Computed values

Crystal, Case, Functional, Result
"clean Si(001)-2×1, strained by −3.0% in its plane", "reaction SiH3CH3(g) → SiH2CH3* + H* (dissociative adsorption) at the two atoms of one dimer (bare Si and bare Si), 2.22 nm² cell", r²SCAN+rVV10, "d(Si–Si) at the TS (bond formed) 2.77 Å; transition-state interatomic distance of the H–Si bond made in the reaction 1.58 Å; TS bond length of the Si–H bond that is cleaved 1.78 Å; lower bound on ν‡ (imaginary mode, absolute value) 168 cm^-1"
4H-SiC (0001) surface with all dangling bonds capped by H, "reaction SiH2Cl2(g) + H* → SiH2Cl* + HCl(g) (exchange with a surface group; the two bonds swap partners) at a surface Si atom, 0.98 nm² cell", r²SCAN+rVV10, "d(Si–Si) at the TS (bond formed) 2.61 Å; transition-state interatomic distance of the Cl–H bond made in the reaction 1.68 Å; TS bond length of the Si–Cl bond that is cleaved 2.61 Å; TS bond length of the Si–H bond that is cleaved 2.09 Å; lower bound on ν‡ (imaginary mode, absolute value) 983 cm^-1"
clean Ge(001)-(2×1) surface with Si as the topmost atomic layer, "reaction Si2H6(g) → Si2H5* + H* (dissociative adsorption) at the two atoms of one dimer (bare Si and bare Si), 2.56 nm² cell", r²SCAN+rVV10, "d(Si–Si) at the TS (bond formed) 2.94 Å; transition-state interatomic distance of the H–Si bond made in the reaction 1.62 Å; TS bond length of the Si–H bond that is cleaved 1.69 Å; lower bound on ν‡ (imaginary mode, absolute value) 129 cm^-1"